formula	symmetry	system	method	remark	result	experiment
delta-Pd2Al3	-	-	hybrid DFT (HSE06)	without LO-TO splitting	highest optical phonon frequency at Γ 334 cm⁻¹	-
Hg3SeTe2	P-4m2	on the lattice of Cd3SeTe2	DFT (r2SCAN)	-	mean nearest-neighbour (NN) spacing 2.760 angstrom; average distance from the Hg site to its 4 nearest neighbors 2.779 angstrom	-
In4N3As	Pmm2	-	DFT (LDA)	-	average volume per atom 17.6 Å3/atom	-
Cs2MgPbSe4 (cesium magnesium lead selenide)	I-42m	on the lattice of Cs2MgPbTe4	PET-OMAD-S (machine-learned potential)	without LO-TO splitting	highest optical phonon frequency at Γ 239 cm⁻¹	-
NaAgTe (sodium silver telluride)	Cmme	-	DFT (PBEsol)	-	volumetric mass density 4.709 g cm⁻³; mean nearest-neighbour (NN) spacing 2.802 angstrom; a-axis lattice constant 7.806 angstrom; lattice constant b 9.483 angstrom; average distance from the Te site to its 2 nearest neighbors 2.628 angstrom	-
LuBiO4 (lutetium bismuth oxide)	P2/c	-	AM05	-	average volume per atom 12.7 Å3/atom	-
Sc-Ni-Cu compound ScNiCu	Cmcm	-	DFT (PBEsol)	-	electrical resistivity at 300 K 24.2 micro-ohm cm	-
CsSrCl3 (cesium strontium chloride)	P4/mbm	-	DD-PBE0	-	calculated lowest direct bandgap 8.623 eV	-
ZrMoN (zirconium molybdenum nitride)	P4/nmm	at 16 GPa	DFT (r2SCAN)	-	average volume per atom 12.7 Å3/atom	-
Cs2RbAsF6	Fm-3m	-0.8% uniaxial strain along [110]	mBEEF	-	energy relative to the unstrained structure 0.166 meV/atom; uniaxial stress (tension positive) -0.232 GPa	-
macedonite (lead titanate)	-	+1.5% shear strain between [110] and [001]	DFT (PBEsol)	doubtful: it relaxed to a cell whose proportions differ from the given one's by over 8%; without LO-TO splitting	highest optical phonon frequency at Γ 678 cm⁻¹	unstrained PbTiO3 (tetragonal, P4mm): highest zone-centre phonon 794 cm⁻¹ (single crystal, A1(LO3) mode, Raman)
Y4GaSi3	Cm	-	DFT (PBEsol)	-	DOS near EF (about ±0.2 eV) 0.610 states/eV per atom; Voigt–Reuss–Hill shear modulus 65.49 GPa; polycrystalline Young's modulus (Hill) 158.2 GPa; Poisson's ratio (Voigt–Reuss–Hill average) 0.208; vL (polycrystal) 6.019 km/s; polycrystalline transverse sound velocity 3.655 km/s	-
Y3GaO (yttrium gallium oxide)	Pm-3m	-	hybrid DFT (HSE06)	-	calculated energy gap 0.00 eV	-
LaTiNO2	I212121	-	rVV10	-	average volume per atom 12.7 Å3/atom	-
TaV2S5Se	P3m1	-	DFT (LDA)	doubtful: the cells may be in different spin or electronic states, so their differences needn't come from the stated change	DOS near EF (about ±0.2 eV) 0.925 states/eV per atom	-
BaZrAs2O8	P-3	-	DFT (PBEsol)	without LO-TO splitting	highest optical phonon frequency at Γ 944 cm⁻¹	-
S	C2/m	-	HSE06+D3(BJ)	-	calculated lowest direct bandgap 1.903 eV	-
Ga4NP2As	I-42m	+1.8% shear strain between [110] and [001]	DFT (PBEsol)	without LO-TO splitting	highest optical phonon frequency at Γ 541 cm⁻¹	-
La-Pt-Cu compound LaPtCu2	R3m	-	DFT (PBEsol)	without LO-TO splitting	highest optical phonon frequency at Γ 230 cm⁻¹	-
ZnCdGe2P3As	P1	-	MACE-MPA-0 (machine-learned potential)	-	average volume per atom 22.6 Å3/atom	-
HgGa2S2Se2	C2	-	hybrid DFT (HSE06)	-	calculated lowest direct bandgap 2.155 eV	-
CsSbCl6 (cesium hexachloroantimonate)	R-3	-	r2SCAN+D3(BJ)-ATM	-	conduction-band effective mass 1.18 m0	-
Rb2ZrClI4Br	I4mm	-	r2SCAN+rVV10+SOC	-	average volume per atom 38.4 Å3/atom	-
Mg2OS	Cm	-	DFT (PBEsol)	-	lowest optical-branch frequency at the BZ center (negative for an imaginary mode) 89.17 cm⁻¹	-